Lu1 O7 Si2 Y1 [C2, monoclinic]
functional: mBEEF
energy of mixing from Y2Si2O7 and Lu2Si2O7 in the C2/m structure: -0.577 meV/atom